{"compound": "rutile TiO2", "space_group": "P42/mnm", "system": "Pt on Ti's site, charge +2, spin 1, about C1 symmetry, nucleus: Ti with 6 O at 1.81 to 2.14 Å, 2.14 Å from the atom with the most spin, mean of 2 alike", "method": "r2SCAN on HSE06 geometries", "remark": "hardly checked against measurements for such a metal; in a test radical the isotropic part was over 25% off the all-electron value", "⁴⁷Ti isotropic hyperfine coupling constant [MHz]": 1.64, "⁴⁷Ti anisotropic hyperfine coupling b (A∥ = a + 2b) [MHz]": -0.10}